{"compound": "V_O near the a-SiO2/β-Ga2O3(010) interface", "system": "site 0.9 Å inside β-Ga2O3, measured from interface 1, coordinated by 3 Ga", "method": "TASK", "remark": "one site in one model; the same calculation in HSE06 missed its lab check", "transition level above valence band of β-Ga2O3 (+2/0) [eV]": 2.07}
{"compound": "oxygen vacancy with an added sulfur atom near the interface of amorphous Al2O3 deposited on β-Ga2O3(-201)", "system": "1.1 Å into β-Ga2O3 from interface 1", "method": "TASK", "remark": "one site in one model; the same calculation in HSE06 missed its lab check", "transition level above valence band of β-Ga2O3 (+2/0) [eV]": 0.70}